Computed values

Calculations on bismuth iron oxide (Bi₄Fe₂O₉) (R3, #146) with r²SCAN+rVV10 yield an energy of formation of -1.39 eV per atom.
With r²SCAN+rVV10, we obtain for lead(II) oxide (Ibam, #72) an energy of formation of -1.26 eV per atom. When PbO (litharge, P4/nmm) is measured, the formation enthalpy is -217.3 kJ/mol (298 K).
Calculations on barium zinc tungstate (Fm3̄m, #225) with r²SCANh yield an energy of formation of -2.70 eV per atom.
Calculations on Zn3SnO5 (Pmn21) with r²SCAN+rVV10 yield an energy of formation of -1.75 eV per atom.